[r2SCAN meta-GGA] SiGe (F-43m) with Be on 3.12% of the Ge sites (7.3×10²⁰ cm⁻³), ordered alloy, periodic array of neutral dopants, at the undoped r2SCAN lattice, no spin-orbit coupling (remark: not checked against measurements): doping-induced valence band edge shift (aligned at the host cores) = 0.171 eV, unfolded spectral weight of the valence band maximum = 96 %, VBM weight on Be = 3.2 %, shift of the conduction band minimum on doping, referenced to the host atomic cores = 0.088 eV, remaining spectral weight at the bottom of the conduction band = 99 %, Be share of the CB edge = 0.3 %
[TASK on r²SCAN geometries] lead-doped In₂O₃ (Ia-3) with [Pb_In] = 1.9×10²¹ cm⁻³ (6.25% of that sublattice), periodic array of neutral dopants, site beside 6 O, at the undoped r2SCAN lattice, site symmetry 2, no spin-orbit coupling (remark: not checked against measurements; another form is close in energy, and other methods may prefer it; its carriers are neither clearly free nor bound): doping-induced valence band edge shift (aligned at the host cores) = -0.023 eV, unfolded spectral weight of the valence band maximum = 99 %, VBM weight on Pb = 0.7 %, minority-spin VBM minus majority-spin VBM = 0.046 eV
[r2SCAN meta-GGA] InSb (F-43m) with Ca on 3.12% of the In sites (4.5×10²⁰ cm⁻³), periodic array of neutral dopants, at the undoped r2SCAN+rVV10 lattice, no spin-orbit coupling (remark: not checked against measurements): doping-induced valence band edge shift (aligned at the host cores) = 0.018 eV, unfolded spectral weight of the valence band maximum = 97 %, VBM weight on Ca = 1.4 %, shift of the conduction band minimum on doping, referenced to the host atomic cores = 0.100 eV, remaining spectral weight at the bottom of the conduction band = 90 %, Ca share of the CB edge = 0.1 %
[HSE06 on r²SCAN geometries] cubic BN (F-43m) doped with Se on 6.25% of the N sites (5.3×10²¹ cm⁻³), periodic array of neutral dopants, at the undoped r2SCAN lattice, no spin-orbit coupling (remark: not checked against measurements): doping-induced valence band edge shift (aligned at the host cores) = 0.337 eV, unfolded spectral weight of the valence band maximum = 81 %, VBM weight on Se = 16 %, shift of the conduction band minimum on doping, referenced to the host atomic cores = -0.545 eV, remaining spectral weight at the bottom of the conduction band = 97 %, Se share of the CB edge = 10 %
[HSE06 on r²SCAN geometries] cubic SrTiO₃ (Pm-3m) doped with Y on 6.25% of the Sr sites (1.0×10²¹ cm⁻³), periodic array of neutral dopants, at the undoped r2SCAN lattice, no spin-orbit coupling (remark: not checked against measurements; forms that distort the whole host were lower): doping-induced valence band edge shift (aligned at the host cores) = -0.045 eV, unfolded spectral weight of the valence band maximum = 99 %, VBM weight on Y = 0.1 %, shift of the conduction band minimum on doping, referenced to the host atomic cores = 0.025 eV, remaining spectral weight at the bottom of the conduction band = 100 %, Y share of the CB edge = 0.5 %
[r2SCAN meta-GGA] Si₃Ge (P-4m2) containing 1.5×10²¹ Pb atoms/cm³ in place of 4.17% of the Si atoms, ordered alloy, periodic array of neutral dopants, site beside 2 Si and 2 Ge, at the undoped r2SCAN lattice, site symmetry mm2, no spin-orbit coupling (remark: not checked against measurements; another form is close in energy, and other methods may prefer it): doping-induced valence band edge shift (aligned at the host cores) = 0.104 eV, unfolded spectral weight of the valence band maximum = 91 %, VBM weight on Pb = 7.6 %, shift of the conduction band minimum on doping, referenced to the host atomic cores = 0.019 eV, remaining spectral weight at the bottom of the conduction band = 95 %, Pb share of the CB edge = 1.8 %
[LAK on r²SCAN geometries] InGaZnO₄ (R3m) doped with tin to 4.9×10²⁰ atoms/cm³ (4% of the zinc sites), crystal with Ga and Zn in separate layers, periodic array of neutral dopants, at the undoped r2SCAN lattice, no spin-orbit coupling (remark: not checked against measurements): doping-induced valence band edge shift (aligned at the host cores) = -0.029 eV, unfolded spectral weight of the valence band maximum = 89 %, VBM weight on Sn = 0.0 %, shift of the conduction band minimum on doping, referenced to the host atomic cores = -0.108 eV, remaining spectral weight at the bottom of the conduction band = 96 %, Sn share of the CB edge = 2.6 %
[r2SCAN meta-GGA] Si-substituted GaSb (F-43m, 3.12% Si occupancy on the Sb site, 5.5×10²⁰ cm⁻³), periodic array of neutral dopants, at the undoped r2SCAN+rVV10 lattice, no spin-orbit coupling (remark: not checked against measurements): doping-induced valence band edge shift (aligned at the host cores) = 0.044 eV, unfolded spectral weight of the valence band maximum = 99 %, VBM weight on Si = 1.3 %, shift of the conduction band minimum on doping, referenced to the host atomic cores = 0.044 eV, remaining spectral weight at the bottom of the conduction band = 99 %, Si share of the CB edge = 1.2 %
[r2SCAN meta-GGA] cubic SrTiO₃ (Pm-3m) doped with Si on 12.5% of the Ti sites (2.1×10²¹ cm⁻³), periodic array of neutral dopants, at the undoped r2SCAN lattice, no spin-orbit coupling (remark: not checked against measurements): doping-induced valence band edge shift (aligned at the host cores) = 0.118 eV, unfolded spectral weight of the valence band maximum = 98 %, VBM weight on Si = 0.0 %, shift of the conduction band minimum on doping, referenced to the host atomic cores = 0.051 eV, remaining spectral weight at the bottom of the conduction band = 76 %, Si share of the CB edge = 0.0 %
[TASK on r²SCAN geometries] MgZnO2 (Pmc21) with Zr on 6.25% of the Mg sites (1.3×10²¹ cm⁻³), ordered alloy, periodic array of neutral dopants, at the undoped r2SCAN lattice, no spin-orbit coupling (remark: not checked against measurements): doping-induced valence band edge shift (aligned at the host cores) = -0.074 eV, unfolded spectral weight of the valence band maximum = 89 %, VBM weight on Zr = 0.1 %, shift of the conduction band minimum on doping, referenced to the host atomic cores = -0.251 eV, remaining spectral weight at the bottom of the conduction band = 98 %, Zr share of the CB edge = 1.7 %
[TASK on r²SCAN geometries] hexagonal SiC (4H, P6₃mc) with 3.0×10²¹ Mn atoms/cm³ occupying 6.25% of the C positions, periodic array of neutral dopants, site beside 4 Si (hexagonal), at the undoped r2SCAN lattice, site symmetry m, no spin-orbit coupling (remark: not checked against measurements; another form is close in energy, and other methods may prefer it): doping-induced valence band edge shift (aligned at the host cores) = -0.218 eV, unfolded spectral weight of the valence band maximum = 69 %, VBM weight on Mn = 7.6 %, minority-spin VBM minus majority-spin VBM = -0.007 eV
[HSE06 on r²SCAN+rVV10 geometries] HfS2 (P-3m1) with Cl on 2.08% of the S sites (6.2×10²⁰ cm⁻³), bulk layered crystal, periodic array of neutral dopants, at the undoped r2SCAN+rVV10 lattice, no spin-orbit coupling (remark: not checked against measurements): doping-induced valence band edge shift (aligned at the host cores) = -0.066 eV, unfolded spectral weight of the valence band maximum = 97 %, VBM weight on Cl = 0.6 %, shift of the conduction band minimum on doping, referenced to the host atomic cores = -0.049 eV, remaining spectral weight at the bottom of the conduction band = 88 %, Cl share of the CB edge = 0.2 %
[r2SCAN meta-GGA] InAs (F-43m) with Sc on 3.12% of the In sites (5.6×10²⁰ cm⁻³), periodic array of neutral dopants, at the undoped r2SCAN+rVV10 lattice, no spin-orbit coupling (remark: not checked against measurements): doping-induced valence band edge shift (aligned at the host cores) = -0.073 eV, unfolded spectral weight of the valence band maximum = 95 %, VBM weight on Sc = 3.1 %, shift of the conduction band minimum on doping, referenced to the host atomic cores = 0.098 eV, remaining spectral weight at the bottom of the conduction band = 95 %, Sc share of the CB edge = 0.5 %
[LAK on r²SCAN geometries] Si₃Ge (space group P-4m2) in which Ti replaces 2.08% of the Si atoms (7.5×10²⁰ cm⁻³), ordered alloy, periodic array of neutral dopants, site beside 2 Si and 2 Ge, at the undoped r2SCAN lattice, no spin-orbit coupling (remark: not checked against measurements): doping-induced valence band edge shift (aligned at the host cores) = -0.107 eV, unfolded spectral weight of the valence band maximum = 90 %, VBM weight on Ti = 13 %, shift of the conduction band minimum on doping, referenced to the host atomic cores = 0.049 eV, remaining spectral weight at the bottom of the conduction band = 88 %, Ti share of the CB edge = 1.9 %
[HSE06 on r²SCAN geometries] diamond (Fd-3m) with B on 0.781% of the C sites (1.4×10²¹ cm⁻³), periodic array of neutral dopants, at the undoped r2SCAN lattice, no spin-orbit coupling (remark: not checked against measurements): doping-induced valence band edge shift (aligned at the host cores) = 0.226 eV, unfolded spectral weight of the valence band maximum = 94 %, VBM weight on B = 3.2 %, shift of the conduction band minimum on doping, referenced to the host atomic cores = 0.063 eV, remaining spectral weight at the bottom of the conduction band = 99 %, B share of the CB edge = 0.4 %
[HSE06 on r²SCAN+rVV10 geometries] Sb-substituted 2H-WSe₂ (P63/mmc, 2.08% of Se replaced, N_Sb = 6.7×10²⁰ cm⁻³), bulk layered crystal, periodic array of neutral dopants, at the undoped r2SCAN+rVV10 lattice, no spin-orbit coupling (remark: not checked against measurements): doping-induced valence band edge shift (aligned at the host cores) = 0.101 eV, unfolded spectral weight of the valence band maximum = 97 %, VBM weight on Sb = 3.2 %, shift of the conduction band minimum on doping, referenced to the host atomic cores = 0.019 eV, remaining spectral weight at the bottom of the conduction band = 99 %, Sb share of the CB edge = 0.6 %